First-principles data

Formula, Case, Theory, Remark, "Defect-induced change in the 3d binding energy of one zirconium atom 2.6 Å from the center of the defect (initial-state model, relative to the perfect crystal) [eV]", "Defect-induced change in the 3d binding energy of one zirconium atom 3.1 Å from the center of the defect (initial-state model, relative to the perfect crystal) [eV]", "Defect-induced change in the 3d binding energy of one zirconium atom 3.4 Å from the center of the defect (initial-state model, relative to the perfect crystal) [eV]", "Defect-induced change in the 3d binding energy of one zirconium atom 3.6 Å from the center of the defect (initial-state model, relative to the perfect crystal) [eV]", "Defect-induced change in the 3d binding energy of one zirconium atom 4.4 Å from the center of the defect (initial-state model, relative to the perfect crystal) [eV]", "Defect-induced change in the 3d binding energy of one zirconium atom 5.0 Å from the center of the defect (initial-state model, relative to the perfect crystal) [eV]"
monoclinic zirconia, "complex of Zr-site Ga and O-site Cl, -2 charge state, on the oxygen site with 3 zirconium neighbors between 2.05 and 2.16 Å", r²SCAN, "such values missed their lab check, which had only other elements", -0.20, -0.06, -0.52, -0.46, -0.51, -0.48